First-principles data

According to PBEsol ΔSCF on r2SCAN+rVV10 geometries, a surface Zr atom (bonded to 6 O, and to O of the adsorbate; 1.6 Å below the adsorbate-free surface's top heavy atom) beside the adsorbed product of the step OH* + MeSO3H → O3SMe* + H2O on hydroxylated m-ZrO2(-111) at a bridging OH coverage of 4.5 nm⁻² (adsorbate coverage of 0.75 per nm²) (remark: its lab check passed, but had no case like this; the product may have lower forms; less sure for a transition metal in a compound) has a Zr 3d5/2 core-level shift with respect to the substrate line of -0.23 eV.